Calculated properties

With r2SCAN, we obtain for h-RuZrP [P-62m, no. 189] (r2SCAN-relaxed structure) a mean Fermi velocity of 2.74 ×10⁵ m/s.

Calculations on CO2/Ni(111), clean surface (not dissociated, surface concentration 1.20E14 cm-2) with vdW-DF2 yield a shortest bond from adsorbate C to surface Ni of 1.95 Å.

With ωB97M-V//r2SCAN+rVV10, we obtain for the reaction O-AlMe2* + H2O + H2O → O-AlMe(OH)* + CH4 + H2O (co-reactant's ligand exchange; following O-H* + AlMe3 → O-AlMe2* + CH4; the grafted Al is bonded to one O and one OH of the surface) on α-cristobalite SiO2(101) surface with a single-silanol density of 4.9 nm⁻² (1.63 nm² surface cell) (remark: not checked against measurements; other bonds change too) a co-adsorption energy of both molecules before reaction (negative if bound) of -1.31 eV.

Calculations on an O atom (bonded to 3 In and 1 Ga; to 2 In and 1 Ga without the defect; 2.63 Å from the defect) at interstitial H (charge -1; as H on metal; nearest metals In at 1.8 Å, In at 1.8 Å, Ga at 2.7 Å, Ga at 3.1 Å and In at 3.2 Å) in non-crystalline InGaZnO4 with r2SCAN (remark: such values missed their lab check; a learned potential made the glass; usually not the lowest form at this charge) yield a quadrupole coupling C_Q of ¹⁷O of -1.66 MHz and a field-gradient asymmetry η of 0.66.

Calculations on antisite disorder in YAl [Cmcm] (long-range order parameter 0.00, where 1 is ordered and 0 random) with PBEsol (remark: even the perfect host changes shape in PBEsol, so it may not keep this structure; the lattice partly rebuilt itself on relaxing; a cell changed shape, which a film might not allow) yield a shortest distance from Al to the nearest Al of 2.47 Å, a shortest distance from Al to the nearest Y of 2.79 Å and a shortest distance from Y to the nearest Y of 2.93 Å.

With r2SCAN, we obtain for one oxygen atom introduced into the amorphous TiN structure (1.95, 1.99, 2.02 and 2.05 Å from four nearby titanium atoms, at one cell's lowest-energy site) (remark: a learned potential made the glass) a vibrational frequency of O in the fixed host (lowest of three modes) of 395 cm⁻¹, a vibrational frequency of O in the fixed host (middle of three modes) of 450 cm⁻¹ and a vibrational frequency of O in the fixed host (highest of three modes) of 618 cm⁻¹.

With scalar-relativistic MP2, we obtain for an isolated neutral S–Mn atom pair (lowest-energy state found, with respect to the isolated atoms) (remark: not checked against measurements) an interaction energy (1.1 Å apart) of 37.37 eV, an interaction energy (1.2 Å apart) of 23.51 eV, an interaction energy (1.3 Å apart) of 14.26 eV, an interaction energy (1.4 Å apart) of 8.025 eV, an interaction energy (1.5 Å apart) of 4.116 eV and an interaction energy (1.6 Å apart) of 1.314 eV.

Calculations on an anatase cell of 16 TiO2 units with 2 Al and 1 Mo occupying Ti positions (lowest in energy of the arrangements tried, relaxed to σij = 0, P-4m2 space group, ideal anatase frame with a ≤ b, one domain, fixed-strain response at 0 K) with PBEsol (remark: the same calculation in r2SCAN+rVV10 missed its lab check) yield a permittivity between fields of ±1 MV/cm (along b) of 47.1, a polarization induced by 1 MV/cm (along b) of 4.08 μC/cm² and an energy density stored at 1 MV/cm (along b) of 2.04 J/cm³.

With rev-vdW-DF2//r2SCAN+rVV10, we obtain for the reaction SiH3Cl(g) → SiH2Cl* + H* (dissociative adsorption) at the two atoms of one dimer (bare Si and bare Si) on otherwise H-covered Si(001)-2×1 (2.36 nm² cell) (remark: not checked against measurements) an adsorption energy before reaction (negative if bound) of -0.39 eV and a reaction energy (from the separated reactants to the product) of -2.23 eV.

With B3LYP-D4/C-PCM with no outer waters, we obtain for aqueous [MoO2(C4H3O6)(OH)(H2O)]²⁻ (distorted octahedral, singlet, ligand bound by 1 alcohol O and 1 carboxyl O, protonated at alcohol O; ligand, in any protonation state: L-tartrate) a highest harmonic wavenumber of 3809 cm-1.

Calculations on aniline adsorbed on hydroxylated monoclinic HfO2(001), with 7.6 bridging OH per nm² (not dissociated, surface concentration 0.95E14 cm-2) with RPA+rSE@PBEsol//r2SCAN+rVV10 (remark: not checked against measurements) yield an adsorption energy (negative if bound) of -1.31 eV.

With r2SCAN + Boltzmann transport with a constant relaxation time, we obtain for TiP [P63/mmc, no. 194] (r2SCAN-relaxed structure) (remark: this method missed its lab check on Hall coefficients for a constant mean free path; the mean Hall coefficient's sign depends on the scattering that is assumed) an ordinary weak-field Hall coefficient at 295 K (negative if electron-like) (field along a) of 2.39 ×10⁻¹⁰ m³/C, an ordinary weak-field Hall coefficient at 295 K (negative if electron-like) (field along c) of -1.19 ×10⁻¹⁰ m³/C and an ordinary weak-field Hall coefficient at 295 K (negative if electron-like) (averaged over directions) of 1.20 ×10⁻¹⁰ m³/C.

With PBEsol + Boltzmann transport with a constant mean free path, we obtain for Heusler Zn2AuCu (r2SCAN-relaxed structure) (remark: the same calculation in r2SCAN missed its lab check; the lattice has imaginary phonons at 295 K in one or more functionals) an ordinary weak-field Hall coefficient at 295 K (negative if electron-like) of 0.486 ×10⁻¹⁰ m³/C.

With r2SCAN, we obtain for interstitial oxygen at the asymmetric Σ27 grain boundary (1 -4 1)/(-11 -4 5) in body-centred cubic tungsten (35.4° misorientation) (site ranked 2 of 88 by stability with a machine-learned interatomic potential (1 = most stable), 0.78 solute atoms/nm²) (remark: not checked against measurements; the solute changed the boundary's structure) a segregation energy from its most stable site in bulk W (negative if bound) of -3.39 eV.

Calculations on the etch step *MoCl3 + *Cl → MoCl4(g) (the Mo is an adatom, and takes Cl from the terrace) on Mo(110) with 3.6 Cl/nm² on the terrace (1.12 nm² surface cell) with rev-vdW-DF2//r2SCAN+rVV10 (remark: not checked against measurements; a structure isn't fully relaxed; its electronic state is in doubt) yield a reverse barrier (from the adsorbed products) of 0.45 eV.

With optB88-vdW//rev-vdW-DF2, we obtain for the reaction Ir(EtCp)(cod)* + O* → Ir(cyclo[C(CHCH3)CHCHCHCH])(cod)* + OH* on Ir(111) (cod: 1,5-cyclooctadiene) (remark: the same calculation in rev-vdW-DF2 missed its lab check) an activation barrier from the separately adsorbed reactants of 1.30 eV.

Calculations on pseudomorphic Ag on Nb(110) with r2SCAN+rVV10 yield a lower principal misfit strain (positive if stretched) (against its own fcc (111)) of -6.7 %, a higher principal misfit strain (positive if stretched) (against its own fcc (111)) of 14.3 % and a biaxial misfit strain (positive if stretched) (against bcc (110) at the same volume per atom) of 1.8 %.

Calculations on a Ga atom (bonded to 4 O at 1.83 to 1.89 Å) in amorphous In-Ga-Zn oxide (In:Ga:Zn = 10:1:1) (defect-free, quenched sample 3) with HSE06 on r2SCAN geometries (remark: such values missed their lab check; a learned potential made the glass; the sign means little, as η is near 1) yield a quadrupole coupling C_Q of ⁷¹Ga of 8.9 MHz.

With ωB97M(2)//PBE0-D3(BJ), we obtain for the gas-phase reaction AlBr → Al + Br (remark: not checked against measurements) a bond dissociation enthalpy at 298 K of 442.3 kJ/mol.

With r2SCAN, we obtain for a Ga atom (neighbours O at 1.86, 1.88, 2.01 and 2.14 Å; H at 1.59 Å; nearest metal Ga at 2.86 Å; 1.59 Å from the defect) at an O vacancy holding one H (charge 0; as H on metal; the missing O was bonded to 2 Ga and 1 Zn; nearest metals Ga at 1.9 Å, Ga at 1.9 Å, Zn at 2.0 Å, Ga at 3.6 Å and Ga at 3.6 Å) in Ga-Zn-O in the amorphous phase (Ga:Zn at. ratio 1:1) (remark: a learned potential made the glass; it may ionize in a larger cell; this form is never the stable one in HSE06) a net s spin on the atom (in its PAW sphere) of 0.028 electrons, a net p spin on the atom (in its PAW sphere) of 0.024 electrons and a net d spin on the atom (in its PAW sphere) of 0.003 electrons.

With optB88-vdW//rev-vdW-DF2, we obtain for P-covered IrAl(110) surface with Al/Ir termination (atomic P adlayer) (surface cell area 1.02 nm²) (remark: not checked against measurements) a mean formation energy per adsorbate (1.0 per nm², against PH3(g) and H2(g)) of -1.25 eV, a mean formation energy per adsorbate (3.9 per nm², against PH3(g) and H2(g)) of -1.11 eV, a mean formation energy per adsorbate (5.9 per nm², against PH3(g) and H2(g)) of -1.04 eV, a mean formation energy per adsorbate (7.8 per nm², against PH3(g) and H2(g)) of -0.89 eV, a mean formation energy per adsorbate (9.8 per nm², against PH3(g) and H2(g)) of -0.81 eV and a mean formation energy per adsorbate (11.7 per nm², against PH3(g) and H2(g)) of -0.74 eV.

With transition-state theory on r2SCAN+rVV10, we obtain for the reaction [C4H8O]H* + HfCl4 → [C4H8O]HfCl3* + HCl at a full inhibitor layer of butanal (bound by butanal + H* → C4H9O*; 3.0 per nm²) on monoclinic ZrO2(-111), hydroxylated (4.5 bridging OH per nm²) (at a gas pressure of 10 Pa, in a 1.33 nm² simulation cell) (remark: not checked against measurements; an unconfirmed saddle; the separated products may be too high; with estimated vibrations) a log10 of the net rate per site in s⁻¹, ignoring competing reactions (150 °C) of 4.2, a log10 of the net rate per site in s⁻¹, ignoring competing reactions (250 °C) of 4.1 and a log10 of the net rate per site in s⁻¹, ignoring competing reactions (350 °C) of 4.1.

Calculations on the step NH* + O* → OH* + N* on the (111) facet of Rh with optB88-vdW//rev-vdW-DF2 (remark: the same calculation in rev-vdW-DF2 missed its lab check) yield an activation barrier from the separately adsorbed reactants of 1.60 eV.

With rev-vdW-DF2, we obtain for the reaction CN* → C* + N* on N-terminated ε-TaN(10-11) a C-N distance in the transition state (breaking bond) of 2.35 Å, a magnitude of the transition state's imaginary frequency (rigid slab) of 310 cm-1, a net Bader charge on the adsorbate in the transition state of -2.03 e and a zero-point correction to the forward barrier of -0.05 eV.

Calculations on the point defect Cl(i) in CaAl2 [Fd-3m, no. 227] with LAK + defect scattering theory (remark: not checked against measurements) yield a residual resistivity in the dilute limit of 15.5 μΩ cm per at.%.

Calculations on H segregant at the Ta-terminated Ir(111)/WC-type TaN(0001) coincidence interface (solute coverage 1 atom per 1.02 nm², 16:13 coincidence cell, 13.9° rotation, TaN strained 2.7% and 2.7%) with r2SCAN (remark: this method missed its lab check; an idealized interface, with no sites tried inside the TaN; the host has moments that may be an artifact; the conductor would break within itself first) yield a Rice-Wang change in the work of separation per solute atom (negative if embrittling) (solute on the Ir fracture surface) of -0.32 eV and a change in the work of separation per area (solute on the Ir fracture surface) of -0.05 J/m².

With PBEsol, we obtain for Pca2₁ HfO2 with In on 6.25% and Nb on 6.25% of the cation sites (zero pressure, single Hf28In2Nb2O64 SQS realization, uniform (no nucleation or domain walls) switching via Pbcm with through-plane O displacement past the cations) (remark: not checked against measurements) a switching barrier of 158.9 meV per formula unit, an energy of the reversed state relative to the start, with the dopants left in place of 1.5 meV per formula unit and a spontaneous polarization (half the charge switched along c) of 67.8 μC/cm².

Calculations on gaseous Zn(OH)(dmap) (name: (1-dimethylamino-2-propoxo)(hydroxo)zinc) with B2GP-PLYP-D3(BJ)//ωB97X-D3(BJ) (remark: not checked against measurements; the ion is at best metastable; a dipole-bound anion wouldn't show in this basis) yield an adiabatic electron affinity of -0.23 eV.

With a collision-limit estimate on ωB97M-V//PBE0-D3(BJ), we obtain for the gas-phase reaction BMeF2 → BF2 + Me (remark: not checked against measurements) a log10 of an upper bound on the high-pressure rate constant in s⁻¹ (200 °C) of -33.5, a log10 of an upper bound on the high-pressure rate constant in s⁻¹ (300 °C) of -24.5 and a log10 of an upper bound on the high-pressure rate constant in s⁻¹ (400 °C) of -18.1.

With LAK on r2SCAN geometries, we obtain for 3C-SiC (F-43m) with Ge on 3.7% of the C sites (1.8×10²¹ cm⁻³) (periodic array of neutral dopants, at the undoped r2SCAN lattice, no spin-orbit coupling) (remark: not checked against measurements) a number of free carriers per dopant in the host's bands of 0.00.

With scalar-relativistic ωB97M-V, we obtain for an isolated pair of neutral Kr and Ru atoms (lowest electronic state found, relative to the separate atoms) (remark: not checked against measurements) an interaction energy (0.8 Å apart) of 478.0 eV, an interaction energy (0.9 Å apart) of 301.5 eV, an interaction energy (1 Å apart) of 190.0 eV, an interaction energy (1.1 Å apart) of 121.1 eV, an interaction energy (1.2 Å apart) of 77.74 eV and an interaction energy (1.3 Å apart) of 50.62 eV.

Calculations on wurtzite AlN with Mg on 25% of the cation sites and Ti on 25% of the cation sites (stress-free, one quasi-random Al24Mg12Ti12N48 cell) with r2SCAN+rVV10 (remark: the same calculation in HSE06 missed its lab check) yield a calculated band gap (counting any defect levels) of 1.6 eV.